Computed values

compound & symmetry & functional & result \\
\hline
Sr2Pd3Bi2 & C2/m & r2SCAN+rVV10 & interband ε2 at 0.5 eV 38; interband ε2 at 0.75 eV 29; interband ε2 at 1 eV 26; interband ε2 at 1.25 eV 20; interband ε2 at 1.5 eV 16; interband ε2 at 2 eV 13 \\
rhombohedral GaNiCa2 & R3m & r2SCAN+rVV10 & interband ε2 at 0.5 eV 65; interband ε2 at 0.75 eV 17; interband ε2 at 1 eV 14; interband ε2 at 1.25 eV 13; interband ε2 at 1.5 eV 9.7; interband ε2 at 2 eV 7.8 \\
monoclinic ZnPt4Si3 & Pm & r2SCAN meta-GGA & interband ε2 at 0.5 eV 17; interband ε2 at 0.75 eV 9.6; interband ε2 at 1 eV 9.4; interband ε2 at 1.25 eV 12; interband ε2 at 1.5 eV 15; interband ε2 at 2 eV 18 \\
tetragonal PdCo2Zr2 & P4/mbm & r2SCAN meta-GGA & interband ε2 at 3 eV 18; interband ε2 at 5 eV 9.4 \\
Cu3MgFe2O8 & R-3m & r2SCAN+U & interband ε2 at 0.5 eV 9.1; interband ε2 at 0.75 eV 2.4; interband ε2 at 1 eV 2.8; interband ε2 at 1.25 eV 2.4; interband ε2 at 1.5 eV 7.4; interband ε2 at 2 eV 2.8 \\
orthorhombic AlNiSc & Pnma & r2SCAN meta-GGA & interband ε2 at 3 eV 11; interband ε2 at 5 eV 7.2 \\
hexagonal AlPt2Mg4Ge & P-6m2 & r2SCAN meta-GGA & interband ε2 at 0.5 eV 13; interband ε2 at 0.75 eV 23; interband ε2 at 1 eV 17; interband ε2 at 1.25 eV 15; interband ε2 at 1.5 eV 14; interband ε2 at 2 eV 21 \\
tetragonal AlMo2V3 & P4/mmm & r2SCAN meta-GGA & interband ε2 at 0.5 eV 54; interband ε2 at 0.75 eV 54; interband ε2 at 1 eV 62; interband ε2 at 1.25 eV 57; interband ε2 at 1.5 eV 50; interband ε2 at 2 eV 33 \\
Sc3TiNi8 & R3m & r2SCAN meta-GGA & interband ε2 at 3 eV 14; interband ε2 at 5 eV 7.9 \\
orthorhombic Pt5W & Cmmm & r2SCAN meta-GGA & interband ε2 at 3 eV 23; interband ε2 at 5 eV 6.8 \\
hexagonal SnZnTi6 & P-6m2 & r2SCAN meta-GGA & interband ε2 at 0.5 eV 83; interband ε2 at 0.75 eV 61; interband ε2 at 1 eV 48; interband ε2 at 1.25 eV 36; interband ε2 at 1.5 eV 25; interband ε2 at 2 eV 24 \\
Hf2NbMn & P4/mmm & r2SCAN meta-GGA & interband ε2 at 0.5 eV 94; interband ε2 at 0.75 eV 66; interband ε2 at 1 eV 46; interband ε2 at 1.25 eV 31; interband ε2 at 1.5 eV 24; interband ε2 at 2 eV 14 \\
hexagonal Bi2PtMg6 & P-62m & r2SCAN meta-GGA & interband ε2 at 3 eV 15; interband ε2 at 5 eV 5.4 \\
rhombohedral Am2ON & R-3m & r2SCAN meta-GGA & interband ε2 at 0.5 eV 21; interband ε2 at 0.75 eV 8.9; interband ε2 at 1 eV 6.4; interband ε2 at 1.25 eV 5.7; interband ε2 at 1.5 eV 8.4; interband ε2 at 2 eV 5.9 \\
SnSbSe4 & C2/m & r2SCAN+rVV10 & interband ε2 at 0.5 eV 0.00; interband ε2 at 0.75 eV 0.47; interband ε2 at 1 eV 3.4; interband ε2 at 1.25 eV 11; interband ε2 at 1.5 eV 3.8; interband ε2 at 2 eV 3.8 \\
cubic GaRuMnV & F-43m & r2SCAN meta-GGA & interband ε2 at 0.5 eV 81; interband ε2 at 0.75 eV 60; interband ε2 at 1 eV 37; interband ε2 at 1.25 eV 23; interband ε2 at 1.5 eV 25; interband ε2 at 2 eV 32 \\